r2SCAN+rVV10 run on fully H-terminated diamond(111), one H per top-layer C, surface C atom (bonded to 3 C, and to Hf of the adsorbate; 0.1 Å above the adsorbate-free surface's top heavy atom) beside the adsorbed product of the step C-H* + HfCl4 → C-HfCl3* + HCl, adsorbed at an areal density of 1.14/nm² (remark: the product may have lower forms) finished: interatomic distance between bonded C atoms = 1.55 Å, d(C–Hf_ads) = 2.31 Å